Simulation summary

With PBE+D4, we obtain for a nanosheet of Sb₂Se₂Te in R3̄m, #166 (2 monolayers) a calculated min. direct gap of 0.464 eV.

Calculations on the (110) facet of zinc-blende GaN in F4̄3m, #216 (9.5 Å slab) with LDA yield an ionization energy of 6.06 eV. In the lab, GaN (P63mc) shows an ionisation energy of 7.5 eV (p-type; sum of electron affinity and band gap).